Computed values

With rev-vdW-DF2, we obtain for the reaction Al(N(CH3)2)I2* → AlI2* + N(CH3)2* on Al/Sc-terminated Al3Sc(111) (remark: this method missed its lab check) a transition-state energy relative to the adsorbed reactant of 0.92 eV and an apparent activation barrier, referenced to the gas-phase reactant of -1.47 eV.
With optB88-vdW//rev-vdW-DF2, we obtain for the H-transfer step from adsorbed CH₃N to the Mo(111) surface, CH₃N* → CH₂N* + H* (remark: the same calculation in rev-vdW-DF2 missed its lab check) a transition-state energy relative to the adsorbed reactant of 0.52 eV.
Calculations on the reaction NH3* → NH2* + H* on Ru(0001) precovered with 2.5 acac per nm² (1.59 nm² cell, acac: acetylacetonate) with rev-vdW-DF2 (remark: this method missed its lab check on clean surfaces' barriers; the barrier may be too high, as the path starts above the reactants' lowest state) yield a transition-state energy relative to the adsorbed reactant of 1.89 eV, a reverse activation barrier from the separately adsorbed products of 1.66 eV and an apparent activation barrier, referenced to the gas-phase reactant of 0.33 eV.
With optB88-vdW//rev-vdW-DF2, we obtain for the reaction AlH(acac)* → Al(acac)* + H* on Al/Ni-terminated NiAl(110) (acac: acetylacetonate) (remark: the same calculation in rev-vdW-DF2 missed its lab check) a transition-state energy relative to the adsorbed reactant of 0.16 eV.
With optB88-vdW//rev-vdW-DF2, we obtain for F–P bond scission of PF* to F* + P* over Rh(111) (remark: the same calculation in rev-vdW-DF2 missed its lab check) a transition-state energy relative to the adsorbed reactant of 0.91 eV.
Calculations on the reaction ring-C6* → chain-C6* on Si-terminated PtSi(011) (axes b < a < c) (chain-C6: a chain of bare carbon atoms, ring-C6: a ring of bare carbon atoms) with optB88-vdW//rev-vdW-DF2 (remark: the same calculation in rev-vdW-DF2 missed its lab check; the surface itself rearranges) yield a transition-state energy relative to the adsorbed reactant of 0.32 eV.
With optB88-vdW//rev-vdW-DF2, we obtain for the dissociation of adsorbed SiHCl₂ into adsorbed SiCl₂ and H on the Ni/Si-terminated NiSi(111) surface (remark: the same calculation in rev-vdW-DF2 missed its lab check) a transition-state energy relative to the adsorbed reactant of 0.44 eV.
Calculations on the H-transfer step from adsorbed CCHCH₂CHC to the Ir(111) surface, CCHCH₂CHC* → CCHCHCHC* + H* with optB88-vdW//rev-vdW-DF2 (remark: the same calculation in rev-vdW-DF2 missed its lab check) yield a transition-state energy relative to the adsorbed reactant of 1.14 eV.